Computed values

* strontium plutonium vanadium oxide (SrPuV₂O₈) in #119: r2SCAN net spin moment 0.3 μB per atom
* NiTa₈C₄S₈ in #166: r2SCAN net spin moment 0.1 μB per atom
* Fe-Co compound FeCo₃ in #139: r2SCAN net spin moment 2.0 μB per atom
* chromium thorium nitride (CrTh₂N₃) in #71: r2SCAN net spin moment 0.0 μB per atom
* potassium sodium protactinium telluride (K₃NaPa₂Te₆) in #12: r2SCAN+rVV10 net spin moment 0.0 μB per atom
* iron cobalt aluminum carbide (Fe₂CoAlC) in #123: r2SCAN net spin moment 0.0 μB per atom
* magnesium zinc cobalt oxide (MgZn₄Co₆O₁₆) in #8: r2SCAN+U net spin moment 0.1 μB per atom
* Ta-Fe-Co-Pt compound TaFeCoPt in #47: r2SCAN net spin moment 0.5 μB per atom
* cesium uranium plutonium telluride (Cs₂U₂PuTe₆) in #12: r2SCAN+rVV10 net spin moment 0.9 μB per atom
* Na₅LiNi₂(CO₃)₂(PO₄)₂ in #6: r2SCAN+U net spin moment 0.0 μB per atom
* TlMgVBr6 in C2: r2SCAN+U+rVV10 net spin moment 0.2 μB per atom
* barium zinc americium sulfide (BaZnAm₂S₅) in #140: r2SCAN net spin moment 1.3 μB per atom
* lithium thallium manganese bromide (LiTlMnBr₆) in #149: r2SCAN+U+rVV10 net spin moment 0.0 μB per atom
* Li2CaUSe4 in P2/m: r2SCAN net spin moment 0.0 μB per atom
* rubidium plutonium chloride (Rb₂PuCl₅) in #62: r2SCAN+rVV10 net spin moment 0.6 μB per atom
* Ti-Co-Pt compound TiCoPt₂ in #139: r2SCAN net spin moment 0.5 μB per atom